DFT results

| Crystal | Space group | Theory | Result |
|---|---|---|---|
| Ge2RuTb2 | C2/m, No. 12 | GGA-PBE | E_form -0.79 eV/atom |
| Ag2BiO6Ta | R-3, No. 148 | r²SCAN | magnetic moment per atom 0.00 μB per atom |